Simulation summary

## Y-Rh-Cu compound Y2RhCu (Amm2, #38)
r²SCAN results
minimum rhodium–copper bond distance d_min: 2.67 Å
minimum yttrium–copper bond distance d_min: 2.91 Å
minimum yttrium–rhodium bond distance d_min: 2.92 Å